Simulation summary

tetragonal ZrScSi [P4/nmm], neutral Oᵢ, 24-atom supercell, referenced to the pure elements | PBEsol | formation energy: -4.69 eV